{"compound": "reaction Zr(CH3O)(MeCp)2(CH3)* → Zr(MeCp)2(CH3)* + CH3O* on Al-terminated D023-ZrAl3(110)", "method": "rev-vdW-DF2", "remark": "the barrier may be too low, as DFT didn't follow the whole path", "length of the breaking Zr-O bond in the transition state [Å]": 3.30, "imaginary frequency of the transition state (magnitude, rigid slab) [1/cm]": 48, "net atomic Bader charges summed over the adsorbate in the transition state [e]": -1.07, "ZPVE correction to the forward barrier height [eV]": -0.03}